{"compound": "AlN(0001), with three F for every four top Al atoms", "system": "surface Al atom (bonded to 3 N and F; 1.8 Å below the adsorbate-free surface's top heavy atom; one of 3 alike) beside reacted SiMe3Cl (split into C3H9Si (on F) and Cl (on Al)), coverage 1.00 per nm²", "method": "r2SCAN ΔSCF on r2SCAN+rVV10 geometries", "remark": "its lab check passed, but had no case like this; the slab has an unscreened polarization field; the slab's own field lowers the top's lines by roughly 0.55 eV against the substrate's; its calibration, in a metal, may not carry over; other products may be lower", "Al 2p3/2 core-level binding energy (CLBE, from the surface's pre-adsorption vacuum level, aligned to one measured peak) [eV]": 80.97}
{"compound": "monoclinic HfO2", "space_group": "P21/c, no. 14", "system": "defect pair of a substitutional Sn impurity at the Hf site and a substitutional C impurity at the O site, 3-coordinate O site, mean O–Hf bond length 2.08 Å, spin-only moments 1 μB (charge +3) and 0 μB (charge +2)", "method": "DD-r2SCAN", "remark": "it has rearranged away from the named sites; one charge is never the lowest (negative U)", "(3+/2+) charge transition level above the VBM [eV]": 2.60, "(3+/2+) charge transition level below the CBM [eV]": 3.98}
{"compound": "NbAl3", "space_group": "I4/mmm", "system": "V migration by the vacancy mechanism, on Al's site, paired with a vacancy of Al, rich limits set by the pure elements or spontaneous vacancies, ignoring other compounds", "method": "optB86b-vdW on r2SCAN geometries", "remark": "the same calculation in r2SCAN missed its lab check; an upper bound; diffusion in real samples may be far faster", "activation energy of diffusion with equilibrium vacancies, Nb-rich [eV]": 2.45, "activation energy of diffusion with equilibrium vacancies, Al-rich [eV]": 3.01}
{"compound": "monoclinic ZrO2(-111) hydroxylated to 4.5 bridged OH groups/nm²", "system": "N atom (bonded to 2 C and Ti, and to Zr of the surface; N-C 1.47 Å, N-Ti 2.00 Å, N-surface Zr 2.44 Å) of intact adsorbed Ti(NMe2)4, 0.75 nm⁻² coverage", "method": "r2SCAN ΔSCF on r2SCAN+rVV10 geometries", "remark": "its lab check passed, but had no case like this; a bond of the surface opens", "N 1s core-level binding energy (CLBE, from the surface's pre-adsorption vacuum level, aligned to one measured peak) [eV]": 402.88}
{"compound": "Cl occupying the oxygen site in amorphous 1:3:6 In-Ga-Zn oxide", "system": "threefold O site in the pristine host, with Ga at 1.82 Å and Zn at 1.87 and 1.94 Å", "method": "HSE06 (relaxed in HSE06)", "remark": "a learned potential made the glass; not checked against measurements; one site in one model", "Fermi level, counted upwards from the conduction band minimum, at which the ion takes two electrons and parts into a neutral O vacancy and a distant ion (charge +1) [eV]": -0.34}
{"compound": "O vacancy decorated with H and F near the interface of amorphous SiO2 on amorphous InGaZnO4", "system": "d_int = 3.3 Å (in a-InGaZnO4, from interface #1)", "method": "DFT (r2SCAN)", "remark": "one site in one model; includes a wider rearrangement of the stack; a lower structure may be missing; not checked against measurements", "binding energy (positive if bound) relative to free H and F atoms, charge +2 before and after [eV]": 7.70, "binding energy (positive if bound) relative to free H and F atoms, Fermi level at the VBM of amorphous InGaZnO4 [eV]": 7.70, "Eb(H + F), free-atom reference, positive if bound, EF = E_VBM + Eg/2 of amorphous InGaZnO4 [eV]": 7.70, "H+F co-passivation binding energy relative to one free atom of each (positive if bound), EF = E_VBM + Eg of amorphous InGaZnO4 [eV]": 7.70}
{"compound": "4H-SiC", "space_group": "P63mc", "system": "interstitial Ru, net spin 0 μB at charge +2 and 1 μB at charge +1", "method": "DFT (r2SCAN)", "remark": "such values missed their lab check", "energy released on relaxing charge state +2 from the equilibrium geometry of charge state +1 to its own [eV]": 0.36, "Huang-Rhys parameter for charge state +2, from the relaxed geometry of charge state +1": 5.8, "effective harmonic phonon energy of the q = +2 potential energy curve in the +2/+1 configuration coordinate diagram [meV]": 53, "energy released on relaxing charge state +1 from the equilibrium geometry of charge state +2 to its own [eV]": 0.24, "Huang-Rhys parameter for charge state +1, from the relaxed geometry of charge state +2": 4.3, "effective harmonic phonon energy of the q = +1 potential energy curve in the +2/+1 configuration coordinate diagram [meV]": 42}
{"compound": "gas-phase ligand exchange RhCl3 + Si(CH3)3(N(CH3)2) → Rh(N(CH3)2)Cl2 + SiCl(CH3)3", "method": "PW6B95-D3(BJ)//ωB97X-D3(BJ)", "remark": "not checked against measurements; a ground state's spin is unsure", "enthalpy change of the reaction at 298 K [kJ/mol]": -103.8}
{"compound": "abstraction reaction WO2Cl2 + SiCl3 → WO2Cl + SiCl4 in the gas phase", "method": "CCSD(T)//ωB97X-D3(BJ)", "remark": "the same calculation in ωB97M-V missed its lab check on activation energies; strong spin-orbit coupling is left out; its basis overbinds saddles with such heavy atoms, so the barrier is probably too low", "activation enthalpy at 298 K relative to the separated reactants on the doublet surface [kJ/mol]": 17.5}
{"compound": "N(CH3)2 adsorbate on a Ni/Si-terminated NiSi(010) slab (bulk axes b < a < c)", "method": "rev-vdW-DF2", "minimum adsorbate–surface N–Si distance [Å]": 1.99, "largest C-H bond length inside the adsorbate [Å]": 1.11, "largest C-N bond length inside the adsorbate [Å]": 1.49}
{"compound": "amorphous In-Zn-O with In:Zn = 2:1", "system": "O atom (bonded to 2 In and 1 Zn; to 4 In without the defect; 3.06 Å from the defect) at an O vacancy holding two H (charge 0; as two H on metals; the missing O was bonded to 4 In; nearest metals In at 1.7 Å, In at 2.4 Å, In at 2.4 Å, In at 2.8 Å and Zn at 3.7 Å)", "method": "HSE06 on r2SCAN geometries", "remark": "such values missed their lab check; a learned potential made the glass; includes a lasting rearrangement of the glass", "electric quadrupole coupling constant C_Q of the O-17 nucleus [MHz]": 3.65}
{"compound": "amorphous In-Ga-Zn oxide (In:Ga:Zn = 5:1:3)", "system": "O atom (bonded to 2 In and 2 Zn; 2.55 Å from the defect) at interstitial H (charge -1; as H on metal; nearest metals In at 1.8 Å, In at 1.9 Å, Zn at 2.8 Å, Ga at 2.9 Å and Zn at 3.2 Å)", "method": "DFT (r2SCAN)", "remark": "such values missed their lab check; a learned potential made the glass; usually not the lowest form at this charge", "electric quadrupole coupling constant C_Q of the O-17 nucleus [MHz]": -0.91, "quadrupolar asymmetry parameter ηQ": 0.82}
{"compound": "IrAl", "space_group": "Pm-3m, no. 221", "system": "substitutional K impurity at the Ir site", "method": "RPBE on r2SCAN geometries", "remark": "not checked against measurements", "dissolution energy of K with elemental bulk K and Ir as reference states [eV]": 6.40}
{"compound": "beta-Ga2O3", "system": "defect pair of a substitutional Zn impurity at the Ga site and a substitutional Si impurity at the Ga site, charge +1, spin 1/2, on the Ga site with 4 O at a mean 1.84 Å and the Ga site with 4 O at a mean 1.84 Å, about C1 symmetry, nucleus: Si with 4 O at 1.63 to 1.66 Å, part of the defect, 4.72 Å from the atom with the most spin", "method": "hybrid DFT (HSE06)", "remark": "the isotropic part lacks core polarization", "isotropic part of the ²⁹Si hyperfine tensor [MHz]": 0.15, "anisotropic part b of the silicon-29 hyperfine interaction (where A∥ = a + 2b) [MHz]": -0.13}
{"compound": "gaseous TaCl3Br2", "system": "name: dibromotrichlorotantalum", "method": "G0W0@ωB97X-D3(BJ)//ωB97X-D3(BJ)", "remark": "not checked against measurements", "binding energy of the occupied level numbered 7 from the HOMO, degenerate sets counted once [eV]": 12.9, "binding energy of the occupied level numbered 8 from the HOMO, degenerate sets counted once [eV]": 13.0, "binding energy of the occupied level numbered 9 from the HOMO, degenerate sets counted once [eV]": 13.5, "binding energy of the occupied level numbered 10 from the HOMO, degenerate sets counted once [eV]": 13.5, "binding energy of the occupied level numbered 11 from the HOMO, degenerate sets counted once [eV]": 13.9, "binding energy of the occupied level numbered 12 from the HOMO, degenerate sets counted once [eV]": 14.3}
{"compound": "C-type Y2O3", "system": "defect pair of a substitutional Si impurity at the Y site and a substitutional Ge impurity at the Y site, C1-symmetric defect with net charge -2", "method": "DFT (r2SCAN)", "average distance between the defect Si atom and 3 neighboring O atoms [Å]": 1.678, "total magnetic moment (spin contribution) [μB]": 0}